DFT results

We ran HSE06 on r2SCAN geometries on an O atom (bonded to 2 Ga and 1 Zn; 2.85 Å from the defect) at interstitial H (charge +1; as a hydroxyl; nearest metals In at 2.4 Å, Zn at 2.5 Å, Zn at 2.6 Å, In at 2.6 Å and Ga at 2.7 Å) in amorphous form of InGaZnO4 (remark: such values missed their lab check; a learned potential made the glass) and found that its NQCC C_Q for ¹⁷O is 5.47 MHz.